Relaxed structures from a DFT study of the gas-phase protolysis Pt(CH3)(OH)(CO)2 + H2O → Pt(OH)2(CO)2 + CH4

They can include metastable forms and fragments. Learned potentials proposed many of the starting structures.

A free molecule (3 C, 4 H, 3 O and 1 Pt atoms, singlet), relaxed in ωB97X-D3(BJ):
11
pbc="F F F"
Pt -0.403 0.26 -0.156
C 1.22 -0.855 0.463
H 2.118 -0.429 -0.013
H 1.191 -1.929 0.236
H 1.306 -0.739 1.556
C -1.863 1.537 -0.658
O -2.657 2.296 -0.919
C -1.142 -1.3 -0.869
O -1.55 -2.276 -1.287
O 0.467 1.839 0.628
H 1.313 1.596 1.018

A free molecule (2 C, 2 H, 4 O and 1 Pt atoms, singlet), relaxed in ωB97X-D3(BJ):
9
pbc="F F F"
Pt 0.097 0.075 -0.01
C 1.227 0.837 1.316
O 1.917 1.306 2.08
C -1.026 -0.849 1.205
O -1.72 -1.417 1.899
O -0.877 -0.551 -1.589
H -1.62 -1.136 -1.413
O 1.203 0.992 -1.321
H 0.799 0.743 -2.166

The reactants' complex (3 C, 6 H, 4 O and 1 Pt atoms, singlet), relaxed in ωB97X-D3(BJ):
14
pbc="F F F"
Pt -0.35 0.368 -0.393
C -1.908 0.24 0.953
H -2.496 -0.657 0.697
H -2.595 1.097 0.99
H -1.47 0.109 1.956
C 1.202 0.337 -1.689
O 1.995 0.36 -2.49
C -0.954 2.071 -0.844
O -1.358 3.106 -1.086
O 0.181 -1.452 0.188
H -0.417 -1.779 0.868
O 2.828 -0.887 0.277
H 3.41 -1.645 0.162
H 1.932 -1.267 0.411
